Simulation summary

r2SCAN predicts that Al8Au4LaSi [#99] has a formation energy from the elements of -0.58 eV/atom.
r2SCAN predicts that GaRhNiV [#119] has a formation energy from the elements of -0.47 eV/atom.
r2SCAN gives Li3Cm(BO3)2 [P21/c] a formation energy from the elements of -2.75 eV/atom.
r2SCAN gives Ag2Ca4O [#139] a formation energy from the elements of -1.01 eV/atom.
r2SCAN gives KInZrF6 [P-31c] a formation energy from the elements of -3.32 eV/atom.
r2SCAN gives Hg2VO3(PO4) [Cm] a formation energy from the elements of -1.73 eV/atom.
r2SCAN predicts that La6MgIn [P4/mmm] has a formation energy from the elements of -0.14 eV/atom.
r2SCAN gives Ti4Ge2CN [#164] a formation energy from the elements of -1.09 eV/atom.
r2SCAN gives Ba3Sr3AuIn2 [P-62m] a formation energy from the elements of -0.43 eV/atom.
r2SCAN+U gives NbU3K4O12 [#229] a formation energy from the elements of -3.08 eV/atom.
r2SCAN predicts that ZrMg14Y [#6] has a formation energy from the elements of 0.01 eV/atom.
r2SCAN predicts that Hf4ScN4 [#87] has a formation energy from the elements of -1.75 eV/atom.